1. (0001)-oriented Y₃Mg₃AgAu₂ surface (No. 189), Y₃Ag termination above Mg₃Au₂: r2SCAN vacuum work function 3.08 eV
2. (11-20)-oriented kappa-phase Zr₉Mo₄O₃ surface, Zr termination above 2 Zr: r2SCAN vacuum work function 3.23 eV
3. Ti3P (P42/n), (001) surface, ending in Ti (out of TiP) over P (out of TiP) and Ti: r2SCAN vacuum work function 3.87 eV
4. Ti2Ni (Fd-3m), (100) surface, ending in half a plane of Ti over 2 Ni: r2SCAN vacuum work function 3.69 eV
5. CeAu4Si2 (Cmmm), (110) surface, ending in Au over Si: r2SCAN vacuum work function 4.86 eV
6. (1 1 1)-oriented ScAg₂Al surface (No. 225), Sc termination above Ag: r2SCAN vacuum work function 2.88 eV
7. Ca6Al2O (C2/m), (001) surface, ending in Ca over Al: r2SCAN vacuum work function 3.41 eV
8. (10-10)-oriented Y₅Tl₃ surface (No. 193), Y termination above Y and Tl: r2SCAN vacuum work function 3.10 eV